Computed values

GFN1-xTB (tight binding) gives In5ScN6 in P31m (on the lattice of In5AlN6) an elastic constant C44 of 20.06 GPa, a Poisson's ratio (Hill average) of 0.272, a longitudinal speed of sound in a polycrystal of 3.859 km/s, a transverse speed of sound in a polycrystal of 2.161 km/s and an elastic Debye temperature of 281.4 K.

DFT-PBEsol predicts that calcite-type indium borate has a hole mass (harmonic mean over directions) of 1.538 m_e.

DFT (LDA) gives Ag₄AsH in R3̄m (lattice fixed to that of Ag₄AsF) a density of states within about 0.2 eV of the Fermi level of 0.382 states/eV per atom.

DFT-PBEsol gives Mn₂Pd₃Ni₃ in P4mm a net moment of 1.2 μB per atom.

Experimentally, C (diamond, Fd-3m) has a hole mass of 1.1 m_e (single crystal, effective mass from Hall data, natural p-type, Hall measurements). rSCAN predicts that C in Ia-3 (-2.4% biaxial strain in the (110) plane) has a hole mass (harmonic mean over directions) of 0.459 m_e.

DFT-PBEsol gives MnCoPt₂ in Pmmm a density of states within about 0.4 eV of the Fermi level of 1.009 states/eV per atom and a largest spin moment on one atom of 3.340 μB.

Experimentally, unstrained SiC (27R, R3m) has a = 3.073, c = 67.86 Å. Experimentally, unstrained SiC (4H, P63mc) has a density of 3.211 g/cm³. DFT (LDA) gives 24R-silicon carbide (+0.75% axial strain in the [0001] direction) a lattice constant a of 3.065 Å, a lattice constant c of 60.63 Å, a density of 3.239 g/cm³, a mean distance to the nearest neighbour of 1.880 Å, a shortest distance from Si to its first shell of neighbours of 1.879 Å and a longest distance from Si to its first shell of neighbours of 1.896 Å.

PBE+D3(BJ) gives MgZn₂O₃ in P3m1 (+1.5% biaxial strain in (0001), no Poisson relaxation) an energy relative to the unstrained cell of 4.866 meV/atom and a mean in-plane stress, positive in tension of 4.411 GPa.

PET-MAD-S 1.6 (machine-learned potential) predicts that Ta₃Zr₂C₅ in I4/mmm has a shear modulus (Hill average) of 153.6 GPa, a Young's modulus (Hill average) of 378.5 GPa, an elastic constant C11 of 434.1 GPa, an elastic constant C12 of 199.9 GPa, an elastic constant C13 of 72.13 GPa and an elastic constant C33 of 563.2 GPa.

WC predicts that HfMoN2 in P4/mmm has a density of states within about 0.2 eV of the Fermi level of 0.612 states/eV per atom and a mean Fermi velocity of 4.998 10⁵ m/s.

DFT-HSE06 predicts that AuGaSeTe in Cc (remark: doubtful: the gap is so narrow that the bands may be crossed or inverted) has a computed smallest direct gap of 0.106 eV.

DFT-PBE predicts that ordered ZnS₀.₅Se₀.₅ in P3m1 has a lattice constant a of 3.948 Å, a lattice constant c of 6.484 Å, a density of 4.587 g/cm³, a mean distance to the nearest neighbour of 2.392 Å and a shortest distance from Zn to another atom of 2.360 Å.

revTPSS predicts that ordered In₀.₅GaAl₀.₅O₃ in R3 ((0001) in-plane biaxial strain of -1.2%) has a mean electron mass of 0.24 electron masses.

rev-vdW-DF2 predicts that Ge2SbBiTe5 in P3m1 has a volume of 31 Å³ per atom.

revPBE predicts that zinc aluminate spinel in Fd3̄m has a lowest optical phonon at the zone centre (negative if imaginary) of 181.5 cm⁻¹.

rSCAN predicts that In₂GaSe₂S₂ in P3m1 (at 4 GPa) has a density of states within about 0.2 eV of the Fermi level of 0.458 states/eV per atom.

DFT-PBE predicts that In2Ga2AlN5 in C2221 has a density of 5.902 g/cm³, a mean distance to the nearest neighbour of 2.006 Å, a lattice constant a of 4.701 Å, a lattice constant b of 23.74 Å and a lattice constant c of 4.700 Å.

DFT-PBEsol gives ordered Sc₀.₂₅In₀.₂₅Al₀.₅N in P1 (P1 configuration, 67% heteroatomic pairs) a hole mass (harmonic mean over directions) of 0.995 m_e.

In the lab, CaSiO3 (phase not stated) shows a formation enthalpy of -1630 kJ/mol (298 K). DFT-r2SCAN gives davemaoite (calcium metasilicate) in Pm3̄m an energy of formation of -3.1 eV per atom.

PBE+U gives fresnoite-type V₃Tl₂O₈ a volume of 18 Å³ per atom.

CHGNet 0.3.0 (machine-learned potential) predicts that ordered Sr₀.₅Ca₀.₅CuO₂ in I4/mmm ((001) in-plane biaxial strain of +0.5%) has a volume of 13 Å³ per atom.

DFT-PBEsol predicts that GaAl₂P₃ in P3m1 ((112̄0) in-plane biaxial strain of -0.5%) has a hole mass (harmonic mean over directions) of 0.286 m_e, an energy relative to the unstrained cell of 0.609 meV/atom and a mean in-plane stress, positive in tension of -0.897 GPa.

PET-OMat-S (machine-learned potential) predicts that ordered ZnS₀.₅Te₀.₅ in R3m has a bulk modulus of 51 GPa.

r2SCAN+D3(BJ) gives WNb₃Se₇Te in P3m1 ((0001) in-plane biaxial strain of -1.5%) a lattice constant a of 3.389 Å, a lattice constant c of 26.27 Å, a density of 7.262 g/cm³, a mean distance to the nearest neighbour of 2.586 Å, a shortest distance from Nb to its first shell of neighbours of 2.558 Å and a longest distance from Nb to its first shell of neighbours of 2.775 Å.